DFT (r2SCAN) run on the Σ3 (55-4)/(-1-18)[1-10] asymmetric tilt grain boundary in bcc W (remark: this method missed its lab check) finished: grain boundary energy = 1.548 J/m², excess volume per area = 0.16 Å
DFT (r2SCAN) run on Σ43 (335)[1-10] symmetric tilt grain boundary in fcc Ag (remark: this method missed its lab check; a lower structure may exist; may depend on the cell's size) finished: grain boundary energy = 0.387 J/m², excess volume per area = 0.12 Å